We ran r2SCAN meta-GGA on AuPd2W (P4/mmm) and found that its reflectivity for light of wavelength 450 nm is 56 %, its reflectivity for light of wavelength 550 nm is 52 %, its reflectivity for light of wavelength 633 nm is 61 % and its reflectivity for light of wavelength 650 nm is 63 %. When Zn4AuAgLa2 (Amm2) is calculated with r2SCAN meta-GGA, the reflectivity for light of wavelength 450 nm is 54 %, the reflectivity for light of wavelength 550 nm is 62 %, the reflectivity for light of wavelength 633 nm is 59 % and the reflectivity for light of wavelength 650 nm is 58 %. We ran r2SCAN meta-GGA on Al4Ga3Ta2 (C2/m) and found that its reflectivity for light of wavelength 450 nm is 56 %, its reflectivity for light of wavelength 550 nm is 54 %, its reflectivity for light of wavelength 633 nm is 54 % and its reflectivity for light of wavelength 650 nm is 55 %. When Bi3Y8AsTe4 (R-3m) is calculated with r2SCAN+rVV10, the reflectivity for light of wavelength 450 nm is 32 %, the reflectivity for light of wavelength 550 nm is 31 %, the reflectivity for light of wavelength 633 nm is 27 % and the reflectivity for light of wavelength 650 nm is 26 %.